First-principles data

Task: estimate the r2SCAN+rVV10 result for one HF molecule in low-density amorphous SiO2 (at one cell's lowest site, centred 2.63 Å from the nearest atom of the undisturbed glass, closest contact H to O 1.71 Å, at rest) (remark: the glass is a bond-switching model).
Answer: net Bader charge on the molecule -0.03 e, bond length of the molecule 0.948 Å, maximum displacement d_max of any glass atom 0.04 Å and strain energy E_strain of the host glass 0.04 eV